Formula, Symmetry, Functional, Remark, Result
Sr2LuRhO6, "P21/c, no. 14", HSE06, -, computed band gap 0.8 eV
Ga2Ti2O7, "P21/c, no. 14", HSE06, -, computed least direct gap 5.07 eV; computed band gap with spin-orbit coupling 5.03 eV
Ba8IrAu2, "C2/m, no. 12", r²SCAN, "metallic, and in good metals electrons carry most of the heat", bulk over shear modulus 2.15; longitudinal sound speed 2.27 km/s; transverse sound speed 1.21 km/s; mean sound speed 1.36 km/s; Debye temperature 110 K; minimum lattice thermal conductivity 0.19 W/(m K)
La2Pt4InGe3, "P-4m2, no. 115", r²SCAN, -, reflectance (450 nm) 40 %; reflectance (550 nm) 46 %; reflectance (633 nm) 48 %; reflectance (650 nm) 50 %
Sc3Rh3Ga8, "Immm, no. 71", r²SCAN, -, mean interband ε2 from 800 to 2500 nm 38
UP2S7, "Fddd, no. 70", r²SCAN+rVV10, -, magnetic moment 0.2 μB per atom
C12H10Cl2N2S2, "Cc, no. 9", r²SCAN+rVV10, -, electron density of states mass 11 m_e; effective density of conduction states at 300 K 9.4e+20 per cm³; distance to the next conduction band 0.00 eV; hole mass 6.6 m_e; hole density of states mass 7.1 m_e; effective density of valence states at 300 K 4.8e+20 per cm³
WAlGe, F222, r²SCAN, -, reflectance (450 nm) 47 %; reflectance (550 nm) 49 %; reflectance (633 nm) 51 %; reflectance (650 nm) 51 %
Ca3RhAl3Si2, "P-62m, no. 189", r²SCAN, -, permittivity at 633 nm (ε1) 6.0; permittivity at 633 nm (ε2) 18
MgAg6Au, "P4/mmm, no. 123", r²SCAN, -, absorption of a small sphere in water (400 to 700 nm) 39 μm²/μm³; absorption of a small sphere in water (700 to 1350 nm) 0.81 μm²/μm³
Sc2NpO6, "P42/mnm, no. 136", HSE06, -, computed least direct gap 3.73 eV
Ba3LaB24, "P4/mmm, no. 123", r²SCAN, -, interband ε2 (3 eV) 5.5; interband ε2 (5 eV) 7.7
tin tungstate (SnWO4), "P213, no. 198", r²SCAN, -, "electrons per atom (filled shells, Sn 5s) 1.7; band centre from the valence band top (filled shells, Sn 5s) -3.08 eV; electrons per atom (filled shells, Sn 5p) 1.0; band centre from the valence band top (filled shells, Sn 5p) -3.31 eV; electrons per atom (filled shells, W 5d) 3.2; band centre from the valence band top (filled shells, W 5d) -4.67 eV"
Mg2Ir2P, P4/mbm, r²SCAN, -, unscreened plasma energy of free electrons 4.41 eV; least unscreened plasma energy over polarisations 3.83 eV; lowest plasmon 12.99 eV; sunlight absorbed by an opaque piece 46 %; daylight through a 10 nm film 33 %; width of hyperbolic range 0.19 eV
Dy3Cu4Si4, "Immm, no. 71", r²SCAN, -, volume 17 Å³ per atom
FeCo2Pt3, Cmmm, r²SCAN, -, "sizes of spin moments (with spin-orbit coupling, Fe) 3.39 μB; sizes of spin moments (with spin-orbit coupling, Co) 2.21 μB; sizes of spin moments (with spin-orbit coupling, Pt) 0.41 μB; net spin moment (with spin-orbit coupling) 8.66 μB per formula unit"
Cs3Ce2BiSe6, C2/m, r²SCAN+rVV10, -, formation energy -1.7 eV per atom
Hf2Pd2InBi, "I-42d, no. 122", r²SCAN, -, hole mass (in the ab plane) 0.65 m_e; hole mass (along c) 0.67 m_e
Y3Pt2Ge4, C2/m, r²SCAN, -, formation energy -1.1 eV per atom
Sr2NiTeO6, "P21/c, no. 14", r²SCAN+U, -, largest spin moment within a sphere 1.72 μB; best other order less best altermagnet -0.8 meV per magnetic atom
TaAl10, "Fd-3m, no. 227", r²SCAN, -, absorption of a small sphere in water (400 to 700 nm) 9.2 μm²/μm³; absorption of a small sphere in water (700 to 1350 nm) 2.7 μm²/μm³
Ti3Co2In3, "P-62m, no. 189", r²SCAN, -, nearest neighbours (Ti–Co) 2.61 Å; nearest neighbours (Co–In) 2.75 Å
La2GdAuO6, "P-1, no. 2", r²SCAN, -, "electrons per atom (filled shells, Gd 4f) 7.1; band centre from the valence band top (filled shells, Gd 4f) -2.57 eV; electrons per atom (filled shells, Au 5d) 8.7; band centre from the valence band top (filled shells, Au 5d) -3.86 eV; electrons per atom (filled shells, O 2p) 4.8; band centre from the valence band top (filled shells, O 2p) -1.96 eV"
RbCeSnSe3, "P21/m, no. 11", r²SCAN+rVV10, -, energy above hull 44 meV/atom; cohesive energy 4.25 eV/atom; density 4.67 g/cm³; formation energy with spin-orbit coupling -1.456 eV/atom